Calculated properties

Compound; System; Functional; Remark; Computed mean energy of the Ce f level in the gap (above the valence band edge) [eV]; Computed bottom of the Ce f level in the gap (above the valence band edge) [eV]; Computed top of the Ce f level in the gap (above the valence band edge) [eV]; Filling of the Ce f level in the gap [%]; Share on Ce of the Ce f level in the gap [%]
rutile GeO2 (P42/mnm) with Ce on 6.25% of the Ge sites (2.2×10²¹ cm⁻³); periodic array of neutral dopants, at the undoped r2SCAN lattice, site symmetry mmm, no spin-orbit coupling; TASK on r2SCAN geometries; "not checked against measurements; another form is close in energy, and other methods may prefer it"; 3.20; 2.98; 3.36; 0.0; 98